Computed values

1. URhIn (P-62m), (10-10) surface, ending in half a plane of URhIn over In: DFT-r2SCAN outward displacement of the outermost In atoms relative to the slab centre -0.19 Å, outward displacement of the outermost Rh atoms relative to the slab centre -1.71 Å, outward displacement of the outermost U atoms relative to the slab centre -0.52 Å
2. BeBr2 (Ibam), (110) surface, ending in Br over Br and 2 Be: r2SCAN+rVV10 outward displacement of the outermost Br atoms relative to the slab centre 0.03 Å
3. Ru₂BaGe₂ (Fddd), (010) face, Ge-terminated, with BaRu₂ beneath: DFT-r2SCAN outward displacement of the outermost Ge atoms relative to the slab centre -0.19 Å
4. tetragonal CuZr₂, (001) face, terminated by a half layer of Cu, with Zr beneath: DFT-r2SCAN outward displacement of the outermost Cu atoms relative to the slab centre -0.16 Å
5. ReNiBa₂O₆ (Fm3̄m), (100) face, terminated by a half layer of Ba, with O beneath: DFT-r2SCAN outward displacement of the outermost Ba atoms relative to the slab centre -0.20 Å
6. Ti₂NiS₄ (C2/m), (100) face, terminated by a half layer of Ni, with 2 S beneath: DFT-r2SCAN outward displacement of the outermost Ni atoms relative to the slab centre -0.64 Å
7. Ni₅Ge (C2/m), (001) face, terminated by a half layer of Ge, with Ni beneath: DFT-r2SCAN outward displacement of the outermost Ge atoms relative to the slab centre -0.20 Å
8. V4GaC3 (P63/mmc), (10-10) surface, ending in Ga (out of V2GaC2) over 2 V (out of V4C2), 2 C (out of V2GaC2), V2Ga (out of V2GaC2), V2C2 (out of V4C2), V2C2 (out of V2GaC2) and V2GaC2: DFT-r2SCAN outward displacement of the outermost Ga atoms relative to the slab centre -0.12 Å
9. ZnLa₂BaO₅ (I4/mcm), (112) face, terminated by a half layer of Zn₂O₂, with O beneath: DFT-r2SCAN outward displacement of the outermost O atoms relative to the slab centre -0.36 Å, outward displacement of the outermost Zn atoms relative to the slab centre -0.31 Å
10. Ag2PdO2 (Immm), (001) surface, ending in AgO over Pd: DFT-r2SCAN outward displacement of the outermost O atoms relative to the slab centre 0.01 Å, outward displacement of the outermost Ag atoms relative to the slab centre -0.03 Å
11. CoBaF₅ (P2₁2₁2₁), (001) face, terminated by 2 F, with BaF beneath: r2SCAN+U outward displacement of the outermost F atoms relative to the slab centre -0.04 Å
12. CuBC₄N₄ (P4̄3m), (110) face, N-terminated, with C beneath: DFT-r2SCAN outward displacement of the outermost N atoms relative to the slab centre -0.13 Å
13. monoclinic WO₂, (010) face, O-terminated, with O and W beneath: r2SCAN+U outward displacement of the outermost O atoms relative to the slab centre 0.26 Å
14. Ir₄Mn (I4/m), (121) face, Ir4Mn-terminated, with Ir4Mn beneath: DFT-r2SCAN outward displacement of the outermost Ir atoms relative to the slab centre -0.07 Å, outward displacement of the outermost Mn atoms relative to the slab centre 0.14 Å
15. Sr2SiS4 (P21/m), (10-1) surface, ending in Sr over S: DFT-r2SCAN outward displacement of the outermost Sr atoms relative to the slab centre -0.24 Å
16. Al₆Mn (Cmcm), (111) face, Al-terminated, with Al and Al beneath: DFT-r2SCAN outward displacement of the outermost Al atoms relative to the slab centre -0.10 Å
17. As₂SeS₂ (P2₁/c), (100) face, S-terminated, with As beneath: r2SCAN+rVV10 outward displacement of the outermost S atoms relative to the slab centre 0.12 Å
18. In6TeO12 (R-3), (0001) surface, ending in 3 O over 3 O and 3 In: DFT-r2SCAN outward displacement of the outermost O atoms relative to the slab centre -0.12 Å
19. orthorhombic InLaO₃, (100) face, terminated by 2 O, with LaO beneath: DFT-r2SCAN outward displacement of the outermost O atoms relative to the slab centre -0.31 Å
20. ThCr2Si2-type Co₂LaSi₂ (I4/mmm), (103) face, Co-terminated, with Si beneath: DFT-r2SCAN outward displacement of the outermost Co atoms relative to the slab centre -0.32 Å
21. Mn₂LaSi₂B (P4/mmm), (100) face, terminated by a half layer of MnSi₂, with LaMnB beneath: DFT-r2SCAN outward displacement of the outermost Mn atoms relative to the slab centre -0.09 Å, outward displacement of the outermost Si atoms relative to the slab centre -0.04 Å
22. SrZrB₂O₆ (R3̄), (101̄4) face, O-terminated, with O and SrZrB₂O₂ beneath: DFT-r2SCAN outward displacement of the outermost O atoms relative to the slab centre -0.32 Å
23. Sn₂Ni₂La (P4/nmm), (101) face, La-terminated, with NiSn beneath: DFT-r2SCAN outward displacement of the outermost La atoms relative to the slab centre -0.35 Å
24. CoPO₃F·3H₂O (P1̄), (101) face, O-terminated, with FH beneath: r2SCAN+U+rVV10 outward displacement of the outermost O atoms relative to the slab centre -0.09 Å
25. Pd₂Ca₂Sb (C2/c), (110) face, terminated by a half layer of Ca, with Pd beneath: DFT-r2SCAN outward displacement of the outermost Ca atoms relative to the slab centre -0.25 Å
26. RhZrP (Pnma), (100) face, Zr-terminated, with Rh beneath: DFT-r2SCAN outward displacement of the outermost Zr atoms relative to the slab centre -0.27 Å
27. FeB₂ (Pnma), (010) face, B-terminated, with Fe beneath: DFT-r2SCAN outward displacement of the outermost B atoms relative to the slab centre -0.48 Å
28. half-Heusler FeTiSb, (100) face, terminated by a half layer of Fe, with TiSb beneath: DFT-r2SCAN outward displacement of the outermost Fe atoms relative to the slab centre -0.14 Å
29. Ca3AuAl3Si2 (P-62m), (10-10) surface, ending in Ca over Si: DFT-r2SCAN outward displacement of the outermost Ca atoms relative to the slab centre 0.03 Å
30. SmCuS2 (P21/c), (010) surface, ending in Sm over S: DFT-r2SCAN outward displacement of the outermost Sm atoms relative to the slab centre -0.47 Å
31. rhombohedral Ni₃C, (011̄2) face, terminated by a half layer of Ni, with Ni and C beneath: DFT-r2SCAN outward displacement of the outermost Ni atoms relative to the slab centre -0.16 Å
32. Bi₅La₆Te (C2/m), (131) face, Bi5La6Te-terminated, with Bi5La6Te beneath: r2SCAN+rVV10 outward displacement of the outermost La atoms relative to the slab centre -0.13 Å, outward displacement of the outermost Bi atoms relative to the slab centre 0.10 Å, outward displacement of the outermost Te atoms relative to the slab centre 0.05 Å